First-principles data

With PBEsol, we obtain for ordered SrHf0.5Ti0.5O3 in P4mm a lattice constant a of 5.625 Å, a lattice constant c of 4.086 Å, a density of 6.392 g/cm³, a mean distance to the nearest neighbour of 2.079 Å, a shortest distance from Sr to its first shell of neighbours of 2.688 Å and a longest distance from Sr to its first shell of neighbours of 3.025 Å. Calculations on LiCuMnF6 in P42nm with PBE+U yield a formation energy of -2.5 eV per atom. Calculations on HfTaZrN3 in P3m1 with r2SCAN (remark: doubtful: it includes the strain energy of another functional's geometry) yield a formation energy of -1.7 eV per atom. Calculations on Pt3NiGeSi3 in Pm (at 4 GPa) with PBE yield a longest distance from Ge to its first shell of neighbours of 2.778 Å and a change in volume of -2.296 %. Calculations on ordered Sn0.875Si0.125 in P3m1 with r2SCAN yield a volume of 33 Å³ per atom. Calculations on a 2D form of Mn2VSbTe5 with PBE yield a density of states within about 0.2 eV of the Fermi level of 0.630 states/eV per atom, a spin polarisation near the Fermi level of 56.53 % and a largest spin moment on one atom of 3.966 μB. Calculations on MoRuN2 in P3m1 with r2SCAN yield a lattice constant a of 2.898 Å, a lattice constant c of 11.19 Å, a density of 9.180 g/cm³, a mean distance to the nearest neighbour of 2.080 Å, a shortest distance from N to its first shell of neighbours of 1.936 Å and a longest distance from N to its first shell of neighbours of 2.297 Å. With LAK, we obtain for HfZr2GeO8 in Amm2 (remark: doubtful: it includes the strain energy of another functional's geometry) a formation energy of -3.2 eV per atom. Calculations on B1 ZrC ([001] axis strained uniaxially by +1.5%) with PBE yield a density of 6.498 g/cm³, a mean distance to the nearest neighbour of 2.349 Å, a shortest distance from C to its first shell of neighbours of 2.349 Å, a longest distance from C to its first shell of neighbours of 2.391 Å and a mean transverse strain of -0.266 %. In the lab, unstrained ZrC (NaCl type, Fm-3m) shows a density of 6.63 g/cm³ (theoretical density). Calculations on CoSi2 in Cmce (on the lattice of CoGe2) with PW91 yield a density of states within about 0.4 eV of the Fermi level of 0.382 states/eV per atom. Calculations on Ru2P in Fm-3m with LDA yield an elastic constant C44 of 32.08 GPa, a Poisson's ratio (Hill average) of 0.397, a longitudinal speed of sound in a polycrystal of 6.208 km/s, a transverse speed of sound in a polycrystal of 2.564 km/s and an elastic Debye temperature of 361.7 K. Calculations on Pt2InP in Pmn2_1 with r2SCAN yield a density of states within about 0.2 eV of the Fermi level of 0.288 states/eV per atom. Calculations on W2MoSi6 in C222 (+1.5% biaxial strain in the (100) plane, other dimensions held) with PET-OMAD-S (machine-learned potential) yield a lowest optical phonon at the zone centre (negative if imaginary) of 136.8 cm⁻¹. With PBE, we obtain for rutile TiO2 in P42/mnm (-2% uniaxial strain along [001]) a mean transverse strain of 0.684 %. With PBE, we obtain for NaAuHg in P-6m2 a density of states within about 0.2 eV of the Fermi level of 0.294 states/eV per atom, a mean Fermi velocity of 9.693 10⁵ m/s, a shear modulus (Hill average) of 9.48 GPa, a Young's modulus (Hill average) of 25.66 GPa, an elastic constant C11 of 74.38 GPa and an elastic constant C12 of 53.07 GPa. Calculations on Ga-II in I-43d ([111] axis strained uniaxially by -0.8%) with PBEsol yield a density of states within about 0.2 eV of the Fermi level of 0.394 states/eV per atom, an energy relative to the unstrained cell of -0.043 meV/atom and a uniaxial stress, positive in tension of -0.003 GPa.